Computed values

compound & space group & system & experiment & method & remark & heat of formation [eV/atom] \\
\hline
MoNb & Cmmm & - & - & PET-MAD-S 1.6 (machine-learned potential) & - & -0.04 \\
Ti3VMn4B4 & Amm2 & - & - & SevenNet-l3i5 (machine-learned potential) & - & -0.48 \\
cadmium tin phosphide & P3m1 & - & CdSnP2 (I-42d): formation enthalpy -89.8 kJ/mol, or -0.233 eV/atom & DFT-PBEsol & - & 0.00 \\
NiCoSi2 & Pmc2_1 & - & - & DFT (LDA) & doubtful: it includes the strain energy of another functional's geometry & -0.65 \\
BiZnK & P4/nmm & - & - & DFT (LDA) & doubtful: it includes the strain energy of another functional's geometry & -0.29 \\
In2SeS & Pmn2_1 & - & - & DFT (r2SCAN) & doubtful: it includes the strain energy of another functional's geometry & -0.66 \\
alpha-PbO2-type tin dioxide & Pbcn & - & SnO2 (P42/mnm): formation enthalpy -577.6 kJ/mol (298 K) & LAK & doubtful: it includes the strain energy of another functional's geometry & -2.02 \\
Ti2SeS & Imm2 & - & - & rev-vdW-DF2 & doubtful: it includes the strain energy of another functional's geometry & -1.40 \\
YSc2Al2N5 & Immm & - & - & PET-MAD-S 1.6 (machine-learned potential) & - & -1.64 \\
Li3SbO4 & I4/mmm & - & - & PBE+D3(BJ) & doubtful: it includes the strain energy of another functional's geometry & -1.94 \\
InGaSc2O6 & Cm & - & - & MACE-MPA-0 (machine-learned potential) & - & -2.69 \\
GaVC2 & P3m1 & - & - & DFT-PBE & doubtful: it includes the strain energy of another functional's geometry & 0.40 \\
Zn2SeO & Cmmm & - & - & DFT-PBE & - & -0.96 \\
Ge2SnN4 & Pm & - & - & DFT-PBEsol & doubtful & 0.02 \\
Zn6Eu3As5P & P31m & - & - & MACE-MPA-0 (machine-learned potential) & - & -0.70 \\
GaInMgO4 & Imma & - & - & SevenNet-l3i5 (machine-learned potential) & - & -1.97 \\
SnGe2Si11C2 & Cm & - & - & DFT-PBE & - & 0.29 \\
Zn6Eu3As4P2 & C2/m & - & - & DFT-PBEsol & - & -0.71 \\
Li2H4O2BrCl & P2_1/m & - & - & PBE+D3 & - & -1.40 \\
VGe2Sb & R3m & - & - & DFT (LDA) & - & 0.20 \\
GaAl2In3Se3Te3 & - & 2D form & - & PET-OMat-S (machine-learned potential) & - & -0.43 \\
HgMgSi2O6 & R3 & - & - & MACE-MPA-0 (machine-learned potential) & - & -2.26 \\
Bi2As2Se3Te3 & Pm & - & - & PET-OMAD-S+D3(BJ) (machine-learned potential) & - & -0.15 \\
BaCa2PbO & P4/mmm & - & - & MACE-MPA-0 (machine-learned potential) & - & -1.47 \\
In2TeSe & R3m & 2D form, 1 layer & - & PBE+D3(BJ) & - & -0.28 \\
FeB4 & Pnnm & - & - & DFT-PBEsol & - & -0.22 \\
AlTi4Si4Ge3 & C2 & - & - & DFT (r2SCAN) & - & -0.43 \\
CdMnS2 & Pmn21 & - & - & SevenNet-l3i5 (machine-learned potential) & - & -0.60 \\
NiCoCs2Cl6 & P-3m1 & - & - & DFT (r2SCAN) & - & -1.61 \\
wurtzite magnesium oxide & P6_3mc & - & MgO (Fm-3m): formation enthalpy -601.6 kJ/mol & DFT (r2SCAN) & - & -2.92 \\
GaInSbP & Cm & - & - & PET-OMat-S+D3(BJ) (machine-learned potential) & - & -0.14 \\
NbTaNaKO6 & R3m & - & - & DFT-PBEsol & - & -2.64 \\